Simulation summary

We ran a tunnelling model on r2SCAN (unrelaxed) on B_Si at the a-Ti0.50Si0.50/Si contact (plane 3, site 1, 4 Si neighbours, sample 16) and found that its log10(ρc [Ω·cm²]) is -9.29.